Calculated properties

According to rev-vdW-DF2, the dissociation of adsorbed MoF into adsorbed Mo and F on Mo(110) has a Mo–F distance in the transition state, breaking bond of 2.80 Å, an absolute value of the transition-state imaginary frequency, frozen slab of 132 cm^-1, a transition-state net Bader charge of the adsorbate of -0.66 e and a ZPE correction to the forward barrier of -0.02 eV.